Task: estimate the r2SCAN+rVV10 on rescaled rev-vdW-DF2 geometries result for Mo substituting for one Ni atom at a depth of 0.3 Å in Ni/Si-terminated NiSi(111) (indexed with b < a < c, Mo off-site after relaxation) (remark: the same calculation in rev-vdW-DF2 missed its lab check on pure metals).
Answer: E_f(Mo_Ni) vs. solid Mo and FM bulk Ni 1.31 eV and energy of segregation from the corresponding site 4.0 Å deep to this site (negative if favorable) -0.21 eV

Q: What does ωB97X-D3(BJ) give for gaseous Ti(OMe)4(OH2) (name: aquatetramethoxotitanium)?
A: The shortest center-to-ligand Ti-O distance is 1.792 Å, the longest center-to-ligand Ti–O distance is 2.397 Å, the narrowest O–Ti–O angle is 75 degrees and the maximum bond angle θ(O-Ti-O) is 174 degrees.

Task: estimate the r2SCAN + harmonic transition-state theory result for Si₃N₄/Si(001) interface with a nearby nitrogen vacancy (0.1 Å into the Si from interface 1, total charge +1, reaction: among the atoms of the N vacancy + H2, a step that breaks H-H and forms Si-H and Si-H) (remark: one path at one site in one model; a more direct path may be much lower; only H's modes are counted; no tunnelling; not checked against measurements).
Answer: kf,H/kf,D at 125 °C 2.1, kf,H/kf,D at 400 °C 1.8, hydrogen/deuterium rate ratio of the back reaction at 125 °C 1.6 and hydrogen/deuterium rate ratio of the back reaction at 400 °C 1.3

Q: What does r2SCAN with HSE06 band edges give for As on Zr's site in ZrO2 in P42/nmc (with the pure elements as reservoirs) (remark: not checked against measurements)?
A: The midgap formation energy is 7.84 eV and the stable charge state q at midgap EF is 1 e.

Task: estimate the vdW-DF2 result for clean c-TaN(100) substrate, distorted, after MoF₆ adsorption (coverage 0.65 × 10¹⁴ cm⁻², molecular state) (remark: the same calculation in r2SCAN+rVV10 missed its lab check; the clean slab has a lower form in this method; the thin slab distorts; the surface is metastable, as it has a lower form; at best metastable, as a reacted form is lower in r2SCAN+rVV10).
Answer: E_ads (negative for stable adsorption) -4.65 eV

Q: What does r2SCAN ΔSCF give for a metal with a share of the trapped electrons at an O vacancy (charge 0) in amorphous InGaZnO4 of low density (5.24 g/cm³) (remark: not checked against measurements; a learned potential made the glass; some sites aren't minima in HSE06; some sites include a lasting rearrangement of the glass)?
A: The Zn 2p binding energy minus its mean over Zn atoms in the defect-free film, highest of 15 sites where the atom in question is Zn is 0.69 eV, the 1σ spread of the Zn 2p core-level binding-energy shift over 15 sites where that atom is Zn is 0.35 eV, the avg. ΔBE(Zn 2p) (6 sites bonded to 2 O, vs. mean Zn BE of the defect-free film) is 0.37 eV and the avg. ΔBE(Zn 2p) (8 sites bonded to 3 O, vs. mean Zn BE of the defect-free film) is -0.07 eV.

Q: What does rev-vdW-DF2 give for surface-bound Ru(CO)₄ on aluminum-terminated RuAl(100)?
A: The ΔE_ZPE upon adsorption is -0.01 eV, the q_ads (Bader) is -1.79 e, the work function shift on adsorption at 1 adsorbate per 1.07 nm² is 1.61 eV and the maximum harmonic vibrational wavenumber of the adsorbate is 1978 1/cm.

Q: What does r2SCAN+rVV10 give for a surface Ru atom (bonded to 9 Ru, and to 2 C of the adsorbate; level with the adsorbate-free surface's top heavy atom; one of 2 alike) beside intact adsorbed Ru(EtCp)2 on adsorbate-free Ru (0001) facet (at a coverage of 0.99/nm²) (remark: at best metastable, as a reacted form is lower)?
A: The min. Ru-Ru bond distance is 2.57 Å, the longest Ru–Ru bond length is 2.74 Å, the shortest surface–adsorbate Ru–C distance is 2.36 Å and the maximum Ru–C bond distance to the adsorbate is 2.53 Å.

Q: What does HSE06 give for Fe_Si in 4H-carborundum (4H polytype, charge +1, spin 3/2, on the hexagonal site of Si, about C3v symmetry, nucleus: C with 3 Si at 1.89 to 1.91 Å and 1 Fe at 1.95 Å, 1.95 Å from the atom with the most spin, mean of 3 alike) (remark: the ground state is unsure)?
A: The A_iso(¹³C) is -8.32 MHz, the ¹³C anisotropic hyperfine parameter b (A∥ = a + 2b) is -4.74 MHz, the spin-up minus spin-down electron count in the atom's Voronoi cell is -0.143 electrons, the s-projected spin magnetization within the atom's PAW sphere is -0.007 electrons and the p-projected spin magnetization within the atom's PAW sphere is -0.095 electrons.

Q: What does ωB97M-V//PBE0-D3(BJ) give for the gas-phase reaction Mo(EtCp)2H2 → Mo(EtCp)2H + H (remark: not checked against measurements)?
A: The bond dissociation enthalpy (BDE) at 298 K is 274.9 kJ/mol, the G(products) − G(reactants) at 298 K and 1 bar is 238 kJ/mol, the G(products) − G(reactants) at 500 K and 1 bar is 213 kJ/mol and the G(products) − G(reactants) at 700 K and 1 bar is 187 kJ/mol.

Q: What does HSE06 on r2SCAN geometries give for Ga-site Cr in the core of the 90° Ga-core Shockley partial in gallium monoarsenide in F4̄3m (Burgers vector 1/6⟨112⟩, line along ⟨110⟩, glide plane (111), core structure: glide set, with the double-period reconstruction, one defect per 16.0 Å of line) (remark: the same calculation in r2SCAN missed its lab check in Si; includes the potential of a charged line, which depends on the cell)?
A: The defect–dislocation binding energy at midgap EF, q = +1 at the core and q = -1 in the bulk, positive for attraction is 0.71 eV, the defect–dislocation binding energy for q = +1, positive for attraction is 1.36 eV and the defect–dislocation binding energy for q = -1, positive for attraction is 0.50 eV.

Q: What does LDA give for rutile-structured TiO₂ with Sc-for-Ti and F-for-O substitutions (1 and 1, respectively, per 8-f.u. supercell) (zero-stress geometry, most favorable configuration found, SG Imm2, directions from the ideal rutile cell, a ≤ b) (remark: not checked against measurements)?
A: The unit-cell dimension a is 4.574 Å, the b is 4.574 Å, the c lattice parameter is 2.962 Å, the cell volume divided by the number of formula units is 30.98 Å³ and the maximum lattice angle deviation from 90° is 1.1 degrees.

Q: What does HSE06 give for I on Te's site in α-As2Te3 in C2/m (on the 4i site with 3 As neighbours at a mean 2.82 Å)?
A: The nearest-neighbor I-As distance (charge state +1) is 2.66 Å, the I dopant offset from the lattice site at q = +1 is 0.09 Å, the nearest-neighbor I-As distance (charge state -1) is 3.04 Å and the I dopant offset from the lattice site at q = -1 is 0.10 Å.

Q: What does r²SCAN give for InGaZnO₄ (R3m) containing 1.4×10²¹ cm⁻³ of Ta_Ga defects (11.1% of Ga sites) (Ga/Zn layer-ordered crystal, periodic neutral dopants, pristine r2SCAN cell, no SOC) (remark: the same calculation in HSE06 missed its lab check)?
A: The theoretical change in Eg on adding as many electrons to the undoped host in jellium is -0.001 eV, the absorption-edge upshift ΔE (undoped host + jellium, same electron concentration n) is 1.893 eV, the optical mass of the pristine host at the same free-electron density with compensating jellium is 0.633 mₑ and the unscreened ħω_p (undoped host, same electron count, jellium background) is 2.44 eV.

Task: estimate the RPBE result for Ni_V in vanadium disilicide in P6₂22 (remark: not checked against measurements).
Answer: defect formation energy relative to the lowest-energy Ni site at the V-rich limit where a native defect becomes spontaneous 1.86 eV, defect formation energy relative to the lowest-energy Ni site at the Si-rich limit where a native defect becomes spontaneous 0.00 eV and formation energy above that of the most favorable Ni site, for chemical potentials at the middle of their allowed range 0.00 eV

Task: estimate the HSE06 on r2SCAN geometries result for an In atom (bonded to 6 O; 3.87 Å from the defect) at an O vacancy holding two H (charge +2; as one H on metal and a hydroxyl; the missing O was bonded to 1 Ga and 3 Zn; nearest metals Ga at 1.7 Å, Zn at 2.1 Å, Zn at 2.2 Å, Zn at 2.7 Å and Ga at 3.0 Å) in amorphous In-Ga-Zn-O (In:Ga:Zn = 1:3:2) (remark: such values missed their lab check, which had only other elements; a learned potential made the glass; includes a lasting rearrangement of the glass).
Answer: ¹¹⁵In quadrupole coupling C_Q (eQV_zz/h) 279 MHz

Q: What does scalar-relativistic r2SCAN give for the Sr–Pb pair (neutral atoms, isolated) (Sr → Pb (at rest), vs. E_lab, classical scattering on the repulsive part of V(r), lowest state found) (remark: not checked against measurements)?
A: The cross-section for nuclear stopping at an energy of 142 eV is 344 eV Å², the cross-section for nuclear stopping at an energy of 427 eV is 645 eV Å², the cross-section for nuclear stopping at an energy of 1423 eV is 1220 eV Å² and the cross-section for nuclear stopping at an energy of 4269 eV is 1990 eV Å².

Task: estimate the r2SCAN ΔSCF on r2SCAN+rVV10 geometries result for an N atom (in C2H6N; bonded to 2 C, and to Si of the surface) of reacted SiH(NMe2)3 (split into C4H13N2Si (on O) and C2H6N (on Si)) on SiO₂ (amorphous, dried, strained and exposed Si, free OH: 1.4/nm²) (at a coverage of 0.69/nm²) (remark: not checked against measurements; one small patch, and a learned potential made the glass; the surface is metastable, as it has a lower form; other products may be lower).
Answer: N 1s binding energy shift with respect to N bound to 2 C and one Si in gaseous tris(dimethylamino)silane 0.73 eV, N 1s XPS binding energy shift due to initial-state effects, relative to N attached to 2 C and Si in 3DMAS vapor 1.31 eV and final-state (screening) part of the N 1s shift (relative to N bonded to 2 C and Si in gaseous SiH(NMe2)3) -0.58 eV

Q: What does CCSD(T)//ωB97X-D3(BJ) give for gaseous Si(tBu)F2 (name: (tert-butyl)difluorosilicon)?
A: The EA_adiab is 1.76 eV.

Task: estimate the r²SCAN result for a Zn atom (bonded to 4 O; 3.97 Å from the defect) at an O vacancy holding two H (charge +2; as one H on metal and a hydroxyl; the missing O was bonded to 2 In and 2 Zn; nearest metals Zn at 1.9 Å, In at 2.0 Å, In at 2.3 Å, Zn at 3.0 Å and Zn at 3.5 Å) in amorphous In-Zn oxide (In:Zn = 1:2) (remark: not checked against measurements; a learned potential made the glass; without the cell's charged background, about 0.2 eV higher per unit of positive charge; with the core hole its sign may differ).
Answer: initial-state contribution to the Zn 1s binding energy shift from the average over Zn atoms in the defect-free film -0.05 eV and Zn 1s binding energy shift in the initial-state approximation, relative to the same atom without the defect 0.01 eV

Task: estimate the transition-state theory on ωB97M-V//r2SCAN+rVV10 result for the reaction Hf(NMe2)4 → HfC8H24N4(H)* (in which the surface's O-H bond parts, with what it took from the surface in brackets; Hf(NMe2)4 = tetrakis(dimethylamido)hafnium) at a full inhibitor layer of aniline (bound by aniline + OH* → C6H6N* + H2O; 4.2 per nm²) on a-HfO₂ with a surface OH coverage of 6.7 per nm² (A = 1.19 nm², P = 10 Pa) (remark: not checked against measurements; a product has no bond to the surface, and might desorb; one patch of a glass that a learned potential made; the product can fall back, so it assumes a further step that takes 1 s; with estimated vibrations).
Answer: log10 of the site-normalised net rate (s⁻¹) at 150 °C, parallel reactions not considered -16.3, log10 of the site-normalised net rate (s⁻¹) at 250 °C, parallel reactions not considered -17.2 and log10 of the site-normalised net rate (s⁻¹) at 350 °C, parallel reactions not considered -17.8

Q: What does HSE06 give for Al on Ga's site in alpha-Ga2O3 in R-3c (remark: the carriers may be the host's own; a charge may not be stable)?
A: The highest stable defect charge state is 2 e.

Q: What does PBE0-D3(BJ)/SMD//B3LYP-D4 with 12 explicit outer waters give for the aqueous half-reaction [Cu(OH)4]⁻ + e⁻ ⇌ [Cu(OH)4]²⁻ (remark: the method's mean absolute error on like measurements is 0.19 V)?
A: The E° vs SHE is 1.25 V.

Q: What does PBEsol ΔSCF on HSE06 geometries give for a Si atom (bonded to 4 O at 1.57 to 1.76 Å; 2.6 Å from the defect's centre; 5.4 Å into the amorphous SiO2 from the interface at the C face (000-1) of 4H-SiC) at an O vacancy (charge +2; 3.8 Å into the amorphous SiO2 from the interface at the C face (000-1) of 4H-SiC) in a stack of SiO₂ on 4H-SiC(0001) and (000-1) (remark: atoms' shifts narrowly missed their lab check; one small model of the interface; atoms move off their sites; the frozen core made Si's shifts 12% too large in test molecules)?
A: The Si 2p chemical shift relative to the same atom in the absence of the defect is 1.82 eV, the ΔEB^initial(Si 2p) vs. the same atom without the defect is 1.76 eV and the Si 2p ΔBE, final-state part (with defect minus without, same atom) is 0.06 eV.

Task: estimate the LAK on r2SCAN geometries result for an O atom (bonded to 3 In and 1 Zn; 1.60 Å from the defect) at interstitial H (charge -1; as a hydroxyl; nearest metals Zn at 2.4 Å, Zn at 2.5 Å, In at 2.5 Å, In at 2.6 Å and In at 2.7 Å) in amorphous In-Zn oxide (In:Zn = 1:1) (remark: such values missed their lab check; a learned potential made the glass; it may ionize in a larger cell; metals trap two of the electrons, and in HSE06 such forms are almost never as stable as charge +1; includes a lasting rearrangement of the glass).
Answer: ¹⁷O QCC (C_Q) 1.31 MHz

Task: estimate the LDA result for Zn and Ta co-doped wurtzite AlN (33.3% and 16.7% of cation sites, respectively) (stress-free, Al₂₄Zn₁₆Ta₈N₄₈ SQS supercell, one configuration, monodomain) (remark: not checked against measurements; linear only in small strains).
Answer: piezoelectric constant e33 2.52 C/m², piezoelectric constant e31 -0.46 C/m², piezoelectric constant e15 -0.26 C/m² and e31,f -1.92 C/m²

Task: estimate the r²SCAN result for the Σ13 (320)[001] symmetric tilt grain boundary in rock-salt HfN.
Answer: minimum Hf–Hf separation 2.85 Å, minimum Hf-N distance 2.10 Å and minimum N–N separation 2.85 Å

Q: What does rev-vdW-DF2 give for the reaction SiI3N(CH3)2* → N(CH3)2* + SiI3* on Si-terminated C54-TiSi2(111) (remark: not checked against measurements)?
A: The energy of reaction with all species adsorbed separately is -0.89 eV.

Task: estimate the ωB97M-V//r2SCAN+rVV10 result for the reaction O-H* + Mo(NtBu)2(NMe2)2 → O-Mo(NtBu)2(NMe2)* + HNMe2 (Mo(NtBu)2(NMe2)2 = bis(tert-butylimido)bis(dimethylamido)molybdenum) at a full inhibitor layer of aniline (bound by aniline + OH* → C6H6N* + H2O; 4.5 per nm²) on a-Al₂O₃ with a surface OH coverage of 7.2 per nm² (1.11 nm² supercell) (remark: not checked against measurements; a surface atom is drawn up, over an unknown barrier; crowded by its periodic images; from a constrained structure, not a true saddle; one patch of a glass that a learned potential made; the slab has a lower form).
Answer: activation energy from the adsorbed state 10.02 eV

Q: What does transition-state theory on optB88-vdW//r2SCAN+rVV10 give for the reaction SnCl4 → SnCl3* + Cl* (opening one of the surface's Si-Si bonds) on Si(110), with one H on each top Si atom (1.25 nm² cell, gas at 10 Pa) (remark: r2SCAN+rVV10 missed its lab check on sticking probabilities; a lower path may exist; the product can fall back, so it assumes a further step that takes 1 s; with estimated vibrations)?
A: The log10 of the site-normalised net rate (s⁻¹) at 150 °C, parallel reactions not considered is -19.7, the log10 of the site-normalised net rate (s⁻¹) at 250 °C, parallel reactions not considered is -16.1, the log10 of the site-normalised net rate (s⁻¹) at 350 °C, parallel reactions not considered is -15.2 and the log10 of the site-normalised net rate (s⁻¹) at 450 °C, parallel reactions not considered is -14.9.

Task: estimate the r2SCAN-D4//PBE0-D3(BJ) result for the gas-phase reaction MoO2(Me-amd)2 + NH3 → MoO2(NH2)(Me-amd) + HMe-amd (Me-amd: N,N'-dimethylacetamidinato) (remark: not checked against measurements; the saddle lies below the separated products; the barrier from the reactants' complex may be much higher).
Answer: single-step enthalpy barrier at 298 K from separated reactants 8.4 kJ/mol

Q: What does CCSD(T)//ωB97X-D3(BJ) give for the gas-phase dissociation Te(NMe2)(OH) → Te(NMe2) + OH (remark: not checked against measurements)?
A: The bond dissociation energy (BDE) at 0 K is 2.80 eV.